Simulation summary

single Hf adatom on a free-standing pristine 1T-PtS2 monolayer / r2SCAN+rVV10 (remark: not checked against measurements) / trans-sheet penetration energy barrier measured from the deepest adsorption or binding site 3.04 eV